Calculated properties

Task: estimate the r2SCAN with HSE06's shift result for amorphous In15Ge27Te58 (remark: a learned potential made the glass; this method failed a lab check: Tauc gap, between like materials).
Answer: theoretical Tauc gap 0.477 eV

Q: What does r2SCAN with HSE06's shift give for amorphous 59.6SiO2·34MgO·6.4Y2O3 (remark: a learned potential made the glass)?
A: The theoretical Tauc gap is 6.43 eV and the n(633 nm) is 1.609.

Task: estimate the r2SCAN with HSE06's shift result for amorphous Si0.63Sr0.25Al0.12O1.087N0.402 (remark: a learned potential made the glass).
Answer: theoretical Tauc gap 5.16 eV and n(633 nm) 1.700

Q: What does r2SCAN with HSE06's shift give for amorphous Hf0.35Zr0.29Al0.2Si0.16O1.157N0.496 (remark: a learned potential made the glass)?
A: The theoretical Tauc gap is 3.76 eV and the n(633 nm) is 2.168.

Q: What does r2SCAN with HSE06's shift give for amorphous Ge38As7Se55 (remark: a learned potential made the glass; this method failed a lab check: Tauc gap, between like materials)?
A: The theoretical Tauc gap is 1.17 eV.

Task: estimate the r2SCAN with HSE06's shift result for amorphous 48.3Y2O3·24.1Al2O3·27.6ZrO2 (remark: a learned potential made the glass).
Answer: theoretical Tauc gap 5.42 eV and n(633 nm) 1.941

Task: estimate the r2SCAN with HSE06's shift result for amorphous 64SiO2·36CaO (remark: a learned potential made the glass).
Answer: theoretical Tauc gap 6.52 eV and n(633 nm) 1.586

Task: estimate the r2SCAN with HSE06's shift result for amorphous Al41La31Hf28 oxide (remark: a learned potential made the glass).
Answer: theoretical Tauc gap 5.79 eV and n(633 nm) 1.928

Task: estimate the r2SCAN with HSE06's shift result for amorphous 73ZrO2·17TiO2·10HfO2 (remark: a learned potential made the glass).
Answer: theoretical Tauc gap 4.42 eV and n(633 nm) 2.248

Q: What does r2SCAN with HSE06's shift give for amorphous Ta61Ti26La13 oxide (remark: a learned potential made the glass)?
A: The theoretical Tauc gap is 4.40 eV and the n(633 nm) is 2.157.

Q: What does r2SCAN with HSE06's shift give for amorphous Ge23Sb29Se24S24 (remark: a learned potential made the glass; this method failed a lab check: Tauc gap, between like materials)?
A: The theoretical Tauc gap is 0.938 eV.

Task: estimate the r2SCAN with HSE06's shift result for amorphous 49.5B2O3·37.4Al2O3·13.1GeO2 (remark: a learned potential made the glass).
Answer: theoretical Tauc gap 6.11 eV and n(633 nm) 1.548